At the RPBE//r2SCAN+rVV10 level, the reaction CH3* + H* → CH4(g) (recombinative desorption) at neighbouring atoms of two dimers in one row (Ge-CH3 and Ge-H) on otherwise H-terminated Si(001)-(2×1) (surface cell area 2.36 nm²) (remark: not checked against measurements; a state with two lone dangling bonds may have a lower, spin-polarized form) shows an energy of reaction to the separated products of 0.87 eV, a reaction energy ΔE before by-product desorption, products adsorbed of 0.96 eV and an energy cost of desorbing the gaseous product from the surface of -0.09 eV. At the DD-RSH-CAM + a hydrogenic model with r2SCAN's band mass level, H substituting for O in anatase titanium(IV) oxide (remark: this method missed its lab check) shows a charge-state transition level (+/0) referenced to the VBM of 4.66 eV and a charge-state transition level (+/0) under the CBM of 0.00 eV. In the lab, TiO2 (phase not stated) shows a defect level below the conduction band of 20 meV (for H, shallow donor). At the PBE0-D3(BJ) level, gaseous Cd(OH)2 shows a central-atom-to-ligand Cd-O distance of 1.958 angstrom, a q$_{IAO}$ of the central Cd of 1.38 e and a net Bader charge on the Cd center of 1.17 e. According to rev-vdW-DF2//r2SCAN+rVV10, the ligand transfer F* + BCl3 → Cl* + BFCl2, which hands Cl to a top Hf atom (originally bonded to 6 F) on non-crystalline HfF$_4$ (surface unit cell of 1.39 nm²) (remark: not checked against measurements; one site of one small amorphous model) has an adsorption energy of the reactant in the initial state, negative when bound of -0.43 eV, a ΔE$_{rxn}$ (separated reactants → separated products) of -0.34 eV, a reaction energy before product desorption, relative to the separated reactants of -0.45 eV and a desorption energy of the gaseous reaction product of 0.11 eV.